Computed values

1. anatase titanium(IV) oxide (I4$_{1}$/amd), N$_{\mathrm{O}}$, total magnetic moment 1 μB for q = 0 and 0 μB for q = -1: r²SCAN (remark: one charge is never the lowest (negative U); such barriers missed their lab check, and real ones can be far lower) classical electron capture barrier at charge 0 from the configuration coordinate diagram 0.06 eV, non-radiative electron-capture barrier by Marcus theory, starting from charge state 0 0.08 eV
2. θ-aluminum(III) oxide (C2/m), Hf$_{\mathrm{Al}}$-Hf$_{\mathrm{Al}}$ pair, lowest-energy structure taken separately for each charge: HSE (remark: the supercell may bias an open shell's anisotropy; not checked against measurements) slope of defect formation energy vs. (001) biaxial tensile strain, charge state +1, Fermi level at VBM -379 meV/%, first derivative of the defect formation energy with respect to tensile strain, [100] uniaxial stress, q = +1, Fermi level pinned at the top of the valence band -98 meV/%